Calculated properties

compound  space group  method  frequency of the strongest IR mode [cm^-1]  highest infrared intensity among the vibrational modes [km/mol]  total intensity of the IR-active modes [km/mol]  maximum polar LO phonon wavenumber [cm^-1]
HgCd2Te3  Cmc21  r2SCAN+rVV10 and r2SCAN  125  162  744  161